Calculated properties

At the r²SCAN+rVV10 level, CaCo2B2N (100) (space group I4/mmm) (5.1 Å film) shows a work function of 4.0 eV.

At the PBEsol level, ScCoC2 (100) (space group P4/nmm) (5.0 Å film) shows a work function of 4.0 eV.

According to HSE06, a (001) slab of Y2Sb (about 8 Å thick, with Sc for the outermost Y) has a work function of 2.9 eV.

According to HSE06, Mg2CoSn (11-20) (space group P6_3/mmc) (8.8 Å film) has a work function of 4.2 eV.

At the PBEsol level, Sr2Rh (311) (space group Fm-3m) (10.9 Å film) (remark: doubtful: the cells may differ in a second way, such as a distortion that only some of them made, so their differences needn't come from the stated change) shows a work function of 2.5 eV.

At the r²SCAN level, Zr3Ga5 (110) (space group Cmcm) (11.0 Å film) shows a work function of 4.2 eV.

According to HSE12, the (100) surface of WRu3 (space group I4/mmm) (5.7 Å film) has a work function of 4.8 eV.

According to BEEF-vdW, Ti2TaMo3 (110) (space group P4mm) (4.4 Å film) has a work function of 4.6 eV.